Computed values

Compound, Space group, Theory, Magnetic anisotropy constant K [MJ/m³], MAE [meV per magnetic atom]
Co2S3, P-31c, r²SCAN with spin–orbit coupling, 0.23, 0.22
Co2ZnAl3, P4/mmm, r²SCAN with spin–orbit coupling, -0.029, -0.0068
FeNiRh2, I4/mmm, r²SCAN with spin–orbit coupling, 0.039, 0.0062
Sc₂Co₂Ge, "C2/c, No. 15", r²SCAN with spin–orbit coupling, 0.13, 0.031